Computed values

Within DFT (PBE), In2AlSb3 [I-4m2] is found to have a theoretical electronic band gap of 0.31 eV.
Sn6PbSi3 [Cm] was studied in r²SCAN+D3(BJ), where its theoretical electronic band gap equals 0.00 eV.
Cu4SiCO6 [C2] (at 8 GPa) was studied in r2SCAN meta-GGA, where its theoretical electronic band gap equals 1.66 eV.
MoSnS3Se [P3m1] was studied in vdW-DF-C09, where its theoretical electronic band gap equals 0.00 eV.
Within DFT (PBEsol), Fe3Co2Pt [Cmmm] is found to have a theoretical electronic band gap of 0.00 eV.
Within GW (G₀W₀@PBE), ordered Ga0.5Al0.5N [P3m1] is found to have a theoretical electronic band gap of 4.31 eV.
As measured, Al2O3 (hR10, R-3c) at ambient pressure has a band gap of 8.7 eV (ceramic, >99% purity). alpha-Al2O3 (pressure: 5 GPa) was studied in GW (G₀W₀@PBE), where its theoretical electronic band gap equals 9.12 eV.
Measurements on TiO2 (phase not stated) find a band gap of 3.05 eV (above 800 K). TiO2 [Fd-3m] was studied in DFT (PBEsol), where its theoretical electronic band gap equals 3.23 eV.